Task: estimate the LDA result for Mg2Pb5S4Se3 (R3m).
Answer: theoretical E_gap 0.19 eV